Calculated properties

With LDA, we obtain for Pb3Sn2SeSTe3 in C2 a formation energy of -0.37 eV/atom.
Calculations on ordered WSe$_{0.5}$Te$_{1.5}$ in P3m1, #156 with LDA yield a calculated widest gap near the Fermi level of 0.768 eV and a calculated gap between filled and empty levels of 0.768 eV.